Simulation summary

LaSb3Se6 (space group P2_1/m, no. 11) | r2SCAN+rVV10 | hydrostatic pressure coefficient of the energy gap -2.1 meV/GPa | calculated hydrostatic deformation potential of the gap (dE_g/dlnV) 0.06 eV | calculated volume deformation potential of the minimum direct band gap -1.42 eV | incompressibility K 28.7 GPa